Simulation summary

formula, symmetry, functional, bulk modulus [GPa]
LiMgTeI, R3m, LDA, 28
NaHClBr, Cm, PET-OMAD-S (machine-learned potential), 13